## simmonsite (Na2LiAlF6)
PBE0 results
computed smallest direct gap: 10.55 eV
calculated density: 3.05 g/cm^3
ΔE vs. competing phases: 12 meV/atom

## tetragonal TlInSe2
HSE06 results
computed smallest direct gap: 1.10 eV
observed: smallest direct gap = 1.36 eV (TlSe type, single crystal, forbidden direct transition, extrapolated to zero pressure, optical absorption)

## MnVO3(SO4) [P21]
r²SCAN+U+rVV10 results
computed smallest direct gap: 1.51 eV

## LiBC2O6 [Pnn2]
PBE0 results
computed smallest direct gap: 8.46 eV
calculated density: 2.32 g/cm^3

## NH4FeO2 [I-42d]
r2SCAN results
computed smallest direct gap: 2.84 eV

## CuSe2Br [P2_1/c, No. 14]
HSE06 results
computed smallest direct gap: 1.68 eV

## KTaF6 [P-31c, No. 163]
HSE06 results
computed smallest direct gap: 8.82 eV

## TlScF4 [Cmcm, No. 63]
r²SCAN0 results
computed smallest direct gap: 6.89 eV
calculated density: 5.09 g/cm^3
ΔE vs. competing phases: 5 meV/atom